tetragonal YTa₂Ga₂ in I4/mmm by r2SCAN meta-GGA => mean Bader charge on yttrium atoms 1.67 e, mean Bader charge on tantalum atoms 0.29 e, mean Bader charge on gallium atoms -1.13 e